Calculated properties

Calculations on Co4As11Te [Cm] with r2SCAN yield a largest atomic moment of 0.28 μB, a magnetisation of 0.04 T, a size of the spin polarisation at Fermi level of 89 % and a lead of parallel spins over the best other order of 7 meV per magnetic atom.
Calculations on orthorhombic Lu2NiO5 [P212121] with r2SCAN+U yield a largest atomic moment of 0.99 μB, a magnetisation of 0.00 T and a lead of parallel spins over the best other order of -5 meV per magnetic atom.
Calculations on Ag2IrWO6 [P-1] with r2SCAN (remark: the magnetic order is undecided) yield a largest atomic moment of 0.18 μB, a magnetisation of 0.02 T, a size of the spin polarisation at Fermi level of 30 % and a lead of parallel spins over the best other order of -2 meV per magnetic atom.
With r2SCAN+U, we obtain for monoclinic O4RuTi [P21/c] a largest atomic moment of 0.98 μB, a magnetisation of 0.00 T and a lead of parallel spins over the best other order of -166 meV per magnetic atom.
As measured, FeF3 (R-3c) has an ordered moment of 4.45 μB (rhombohedral, for Fe, neutron diffraction) and a saturation magnetisation of 0.004 T (300 K). Calculations on rhombohedral iron(III) fluoride [R-3c] with r2SCAN+U yield a largest atomic moment of 4.08 μB, a magnetisation of 0.00 T and a lead of parallel spins over the best other order of -134.6 meV per magnetic atom.
Calculations on rhombohedral Cu2FeHf [R3m] with r2SCAN yield a largest atomic moment of 2.30 μB, a magnetisation of 0.00 T, a size of the spin polarisation at Fermi level of 0.00 % and a lead of parallel spins over the best other order of -10 meV per magnetic atom.
Calculations on trigonal Cr4Si3 [P-31m] with r2SCAN yield a largest atomic moment of 2.13 μB, a magnetisation of 0.00 T, a size of the spin polarisation at Fermi level of 0.00 % and a lead of parallel spins over the best other order of -4 meV per magnetic atom.
Calculations on Ga2CrO5 [Pnnm] with r2SCAN+U yield a largest atomic moment of 1.54 μB, a magnetisation of 0.00 T and a lead of parallel spins over the best other order of -2 meV per magnetic atom.